Simulation summary

rhombohedral ZnAlInO4 (R3m, rhombohedral)
functional: DFT-r2SCAN
volume: 11.2 Å³ per atom

tetragonal In2ScYN4 (P4/mmm, tetragonal)
functional: PET-OMat-S (machine-learned potential)
volume: 13.2 Å³ per atom

In (I4/mmm), +3% biaxial strain in the (100) plane
functional: DFT-PBEsol
remark: doubtful
energy relative to the unstrained cell: 11.04 meV/atom

Ti2MoAl2 (Amm2)
functional: MS-PBEl
density of states within about 0.2 eV of the Fermi level: 0.688 states/eV per atom

Al2Te3 (I41md)
functional: PET-OMAD-S (machine-learned potential)
volume: 34.9 Å³ per atom

orthorhombic GaAlBaPo4 (I222, orthorhombic)
functional: r2SCAN+rVV10
volume: 37.3 Å³ per atom

tetragonal AlBN2 (P-4m2, tetragonal), +2% biaxial strain in the (001) plane, other dimensions held
functional: DD-r2SCANH
calculated smallest direct gap: 5.133 eV

Au3Pd (Pmm2)
functional: DFT-PBEsol
electron-phonon coupling constant λ: 0.126
electrons' mean free path at 300 K: 35.16 nm

cubic Zn2AgZr (Fm-3m, cubic)
functional: r2SCAN+SOC
energy of formation: -0.18 eV per atom

monoclinic VHfI6 (C2/m, monoclinic), -0.75% biaxial strain in the (0001) plane
functional: HSE06+D3(BJ)
largest spin moment on one atom: 2.580 μB

rhombohedral OsLiF6 (R-3, rhombohedral)
functional: DFT-HSE06
net moment: 0.38 μB per atom

Na2MgSbH (P4/mmm)
functional: DFT (LDA)
calculated band gap: 0.00 eV

Li3ClI2 (Imm2), +1.5% biaxial strain in the (001) plane, other dimensions held
functional: DFT-r2SCAN
calculated band gap: 4.75 eV

chalcopyrite GaAgS2 (I-42d, tetragonal), -4.5% biaxial strain in the (001) plane
functional: DD-r2SCANH
calculated smallest direct gap: 2.591 eV
lab value: unstrained GaAgS2 (chalcopyrite, I-42d): band gap = 2.76 eV

InAl3P3Bi (P3m1), at 4.5 GPa
functional: DFT-PBEsol
density of states within about 0.2 eV of the Fermi level: 0.123 states/eV per atom

orthorhombic PbSnCaTe3 (Imm2, orthorhombic)
functional: optB88-vdW
remark: doubtful: it includes the strain energy of another functional's geometry
energy of mixing from CaPb2Te3 and CaSn2Te3 in the Immm structure: 1.236 meV/atom